Simulation summary

N12 predicts that MoW<sub>2</sub>NbS<sub>8</sub> [P3m1, No. 156] has a theoretical band gap of 0.00 eV. HSE06 gives ordered Ga<sub>0.5</sub>Al<sub>0.5</sub>Sb [Pmm2, No. 25] a theoretical band gap of 1.26 eV. HSE06 gives Cs2LiCoC6N6 [Fm-3m] a theoretical band gap of 6.74 eV. r²SCAN gives Ga [Im-3m] a theoretical band gap of 0.00 eV. In the lab, Ga (Cmce) shows a band gap of 0 eV (a metal, no gap). HSE06 gives fluorite-type Al<sub>2</sub>Pt (+2% uniaxial strain along [111]) a theoretical band gap of 0.00 eV. When unstrained Al2Pt (Fm-3m) is measured, the band gap is 0 eV (a metal, no gap). HSE06 predicts that Ga<sub>4</sub>Pd<sub>2</sub>Sc [R-3m, No. 166] (+1% uniaxial strain along [11-20]) has a theoretical band gap of 0.00 eV. HSE06 gives W<sub>2</sub>VTa [Fm-3m, No. 225] a theoretical band gap of 0.00 eV. HSE06 gives Mg<sub>2</sub>SnCdO<sub>4</sub> [Pmm2, No. 25] a theoretical band gap of 0.66 eV. LDA gives W<sub>3</sub>TaS<sub>7</sub>Te [P3m1, No. 156] (+3% uniaxial strain along [11-20]) a theoretical band gap of 0.00 eV. r²SCAN predicts that In<sub>4</sub>Ag<sub>3</sub> [R-3m, No. 166] has a theoretical band gap of 0.00 eV. evGW0@r2SCAN predicts that Zn<sub>2</sub>Hg<sub>2</sub>MgSe<sub>5</sub> [I-4m2, No. 119] has a theoretical band gap of 1.43 eV. HSE06 gives Ag<sub>3</sub>Ti [P4/nmm, No. 129] a theoretical band gap of 0.00 eV. HISS+SOC gives Hf<sub>3</sub>SiO<sub>8</sub> [I-42m, No. 121] a theoretical band gap of 7.21 eV. AK13 predicts that BaAs [P-6m2] has a theoretical band gap of 1.16 eV. HSE06 gives Ga2S3 [R-3c] a theoretical band gap of 1.55 eV. As measured, Ga2S3 (α) has a band gap of 3.42 eV (77 K, transmission and reflectivity). PBEsol predicts that AgMnSc<sub>2</sub>C [P4/mmm, No. 123] has a theoretical band gap of 0.00 eV. rSCAN predicts that MoLi<sub>2</sub>F<sub>6</sub> [P312, No. 149] (-1% biaxial strain in the (0001) plane) has a theoretical band gap of 0.00 eV. HSE06 gives FeVSrP<sub>2</sub> [I-4m2, No. 119] (remark: doubtful) a theoretical band gap of 0.00 eV. HSE06 predicts that AuNiAg<sub>2</sub> [P4/mmm, No. 123] (at 3 GPa) has a theoretical band gap of 0.00 eV. PBEsol predicts that Sn<sub>7</sub>S<sub>6</sub>Se [R-3, No. 148] has a theoretical band gap of 0.00 eV. LDA gives Ta3Re4Si [Pmmm] (on the lattice of V3Re4Si) a theoretical band gap of 0.00 eV. vdW-DF-cx gives SnIrCoMg [F-43m, No. 216] (+1.5% biaxial strain in the (110) plane) a theoretical band gap of 0.00 eV. PBEsol gives Ir<sub>3</sub>Cr [P6<sub>3</sub>/mmc, No. 194] (+2.25% uniaxial strain along [0001], other dimensions held) a theoretical band gap of 0.00 eV. HSE06 gives AlRbSbH [P6<sub>3</sub>mc, No. 186] a theoretical band gap of 2.42 eV.